Calculated properties

I adatom on Al-terminated Ni2Al3(10-11) | rev-vdW-DF2 (remark: this method missed its lab check on binding energies) | harmonic free energy of adsorption at 10 Pa (200 °C) -2.38 eV | harmonic free energy of adsorption at 10 Pa (300 °C) -2.17 eV | harmonic free energy of adsorption at 10 Pa (400 °C) -1.97 eV
CH3F adsorbed on Si/Ti-terminated C54-TiSi2(131) (axes a < b < c) | optB88-vdW//rev-vdW-DF2 (remark: the same calculation in rev-vdW-DF2 missed its lab check on binding energies) | harmonic free energy of adsorption at 10 Pa (200 °C) 0.24 eV | harmonic free energy of adsorption at 10 Pa (300 °C) 0.45 eV | harmonic free energy of adsorption at 10 Pa (400 °C) 0.66 eV
CH2CCHNCH2 adsorbed on Al/Cu-terminated θ-CuAl2(101) | rev-vdW-DF2 (remark: this method missed its lab check on binding energies) | harmonic free energy of adsorption at 10 Pa (200 °C) -1.18 eV | harmonic free energy of adsorption at 10 Pa (300 °C) -0.87 eV | harmonic free energy of adsorption at 10 Pa (400 °C) -0.56 eV
SiCl3N(CH3)2 adsorbed on Si/Ti-terminated Ti5Si3(0001) | r2SCAN+rVV10//rev-vdW-DF2 (remark: the same calculation in rev-vdW-DF2 missed its lab check on binding energies; run without spin, with rev-vdW-DF2's change with spin added; the program warned about an electronic state; some starts fell apart, so it may be short-lived) | harmonic free energy of adsorption at 10 Pa (200 °C) 0.33 eV | harmonic free energy of adsorption at 10 Pa (300 °C) 0.63 eV | harmonic free energy of adsorption at 10 Pa (400 °C) 0.92 eV
Al(N(CH3)2)2Cp adsorbed on Al/Ru-terminated RuAl(110) | r2SCAN+rVV10//rev-vdW-DF2 (remark: the same calculation in rev-vdW-DF2 missed its lab check on binding energies; an adsorbate's ring lies on the surface, and has nearly left its metal; the slab's lower magnetic state isn't used) | harmonic free energy of adsorption at 10 Pa (200 °C) -2.70 eV | harmonic free energy of adsorption at 10 Pa (300 °C) -2.32 eV | harmonic free energy of adsorption at 10 Pa (400 °C) -1.95 eV
C2H2 adsorbate on the Co/Si-terminated CoSi2(110) facet | RPBE//rev-vdW-DF2 (remark: the same calculation in rev-vdW-DF2 missed its lab check on binding energies) | harmonic free energy of adsorption at 10 Pa (200 °C) -0.70 eV | harmonic free energy of adsorption at 10 Pa (300 °C) -0.43 eV | harmonic free energy of adsorption at 10 Pa (400 °C) -0.17 eV
cyclo[CH2CH2CH2CH2CH2CH2] adsorbed on Pt(111) | r2SCAN+rVV10//rev-vdW-DF2 (remark: the same calculation in rev-vdW-DF2 missed its lab check on binding energies) | harmonic free energy of adsorption at 10 Pa (200 °C) 0.14 eV | harmonic free energy of adsorption at 10 Pa (300 °C) 0.37 eV | harmonic free energy of adsorption at 10 Pa (400 °C) 0.60 eV